crystal, system, functional, remark, result
"thermal atomic layer deposition of Ni2Al3 on the Al-terminated Ni2Al3(10-11) surface from Ni(CH2CHCH2)Cp, followed by Al(CH3)3 and then H2", "doses: 10 Pa for 2 s then 100 Pa for 10 s then 100 Pa for 10 s, with 5 s purges", a mean-field microkinetic model on RPBE//rev-vdW-DF2 (worse than guessing on published processes), "this model missed its lab check; growth from the precursor alone may be false; the model has no sink for the precursor's carbon, so any that stays limits growth; the cycles deposit an excess of the co-reactant's metal, with solid C favoured; the co-reactant alone keeps depositing its own metal", net Al deposition per ALD cycle at 400 °C 25 atoms/nm²; net Ni deposition per ALD cycle at 400 °C 0.018 atoms/nm²
"thermal ALD of RuAl on Al/Ru-terminated RuAl(110) from [RuCl2(CO)3]2, then AlH(CH3)2", "doses: 10 Pa for 2 s then 100 Pa for 10 s, with 5 s purges", a mean-field microkinetic model on rev-vdW-DF2 (worse than guessing on published processes), "this model missed its lab check; growth from the precursor alone may be false; the model has no sink for the precursor's carbon, so any that stays limits growth; saturation is unsure, as dense layers rebuild the surface; no growth of RuAl, with solid C favoured; that may be false, as this functional puts deposition too far uphill", net Al deposition per ALD cycle at 100 °C 0.00 atoms/nm²; net Ru deposition per ALD cycle at 100 °C 0.00 atoms/nm²; net Al deposition per ALD cycle at 300 °C 0.00 atoms/nm²; net Ru deposition per ALD cycle at 300 °C 0.00 atoms/nm²; net Al deposition per ALD cycle at 400 °C 0.00 atoms/nm²; net Ru deposition per ALD cycle at 400 °C 0.00 atoms/nm²
"thermal ALD of CuAl on Al/Cu-terminated η2-CuAl(001) (axes b < c < a) from [CuI]3, then AlCl3, then H2", "doses: 10 Pa for 2 s then 100 Pa for 10 s then 100 Pa for 10 s, with 5 s purges", a mean-field microkinetic model on optB88-vdW//rev-vdW-DF2 (worse than guessing on published processes), "this model missed its lab check; growth may be false or begin too cold, as the functionals may put it too far downhill; growth from the precursor alone may be false; saturation is unsure, as dense layers rebuild the surface; unlimited, CVD-like growth from an endless supply of gas, off the film's composition", net Al deposition per ALD cycle at 300 °C 0.00 atoms/nm²; net Cu deposition per ALD cycle at 300 °C 6000 atoms/nm²; net Al deposition per ALD cycle at 400 °C 0.00 atoms/nm²; net Cu deposition per ALD cycle at 400 °C 67000 atoms/nm²
"thermal ALD of CuAl2 on Al/Cu-terminated θ-CuAl2(101) from Cu(P(CH3)3)Cp, then AlI3, then H2", "doses: 10 Pa for 2 s then 100 Pa for 10 s then 100 Pa for 10 s, with 5 s purges", a mean-field microkinetic model on RPBE//rev-vdW-DF2 (worse than guessing on published processes), "this model missed its lab check; the precursor already loosens a ligand as it lands; the model has no sink for the precursor's carbon, so any that stays limits growth; saturation is unsure, as dense layers rebuild the surface; etching; that may be false, as this functional puts deposition too far uphill; the amount may depend on the film's assumed reach; etching may be this functional's error", net Al deposition per ALD cycle at 400 °C -6.8 atoms/nm²; net Cu deposition per ALD cycle at 400 °C -3.4 atoms/nm²
"thermal ALD of Al3Ti on Al-terminated Al3Ti(110) from Ti(N(CH3)2)2Cl2, then AlH(CH3)2", "doses: 10 Pa for 2 s then 100 Pa for 10 s, with 5 s purges", a mean-field microkinetic model on r2SCAN+rVV10//rev-vdW-DF2 (worse than guessing on published processes), "this model missed its lab check; growth from the precursor alone may be false; the model has no sink for the precursor's carbon, so any that stays limits growth; saturation is unsure, as dense layers rebuild the surface; the cycles deposit an excess of the co-reactant's metal, with solid AlN favoured; the co-reactant alone keeps depositing its own metal; not yet steady", net Al deposition per ALD cycle at 200 °C 120 atoms/nm²; net Ti deposition per ALD cycle at 200 °C 0.084 atoms/nm²
"thermal ALD of NiAl on Al-terminated NiAl(100) from Ni(tmeda)Cl2, then Al(CH3)3, then H2", "doses: 10 Pa for 2 s then 100 Pa for 10 s then 100 Pa for 10 s, with 5 s purges, tmeda: tetramethylethylenediamine", a mean-field microkinetic model on rev-vdW-DF2 (worse than guessing on published processes), "this model missed its lab check; growth from the precursor alone may be false; the precursor already loosens a ligand as it lands; the model has no sink for the precursor's carbon, so any that stays limits growth; saturation is unsure, as dense layers rebuild the surface; self-limited growth, with solid C favoured", net Al deposition per ALD cycle at 300 °C 4.2 atoms/nm²; net Ni deposition per ALD cycle at 300 °C 4.2 atoms/nm²
"thermal ALD of ZrAl3 on Al-terminated D023-ZrAl3(110) from ZrBr4, then Al(CH3)2Cl, then H2", "doses: 10 Pa for 2 s then 100 Pa for 10 s then 100 Pa for 10 s, with 5 s purges", a mean-field microkinetic model on RPBE//rev-vdW-DF2 (worse than guessing on published processes), "this model missed its lab check; saturation is unsure, as dense layers rebuild the surface; the cycles deposit an excess of the co-reactant's metal, with solid C favoured; the co-reactant alone keeps depositing its own metal; not yet steady", net Al deposition per ALD cycle at 300 °C 2.7 atoms/nm²; net Zr deposition per ALD cycle at 300 °C 0.00 atoms/nm²
thermal ALD of Al3Ta on Al-terminated Al3Ta(110) using TaF5 followed by Al(N(CH3)2)3 and then H2, "doses: 10 Pa for 2 s then 100 Pa for 10 s then 100 Pa for 10 s, with 5 s purges", a mean-field microkinetic model on rev-vdW-DF2 (worse than guessing on published processes), "this model missed its lab check; saturation is unsure, as dense layers rebuild the surface; no growth of Al3Ta, with solid TaN favoured; that may be false, as this functional puts deposition too far uphill; not yet steady", net Al deposition per ALD cycle at 100 °C -0.051 atoms/nm²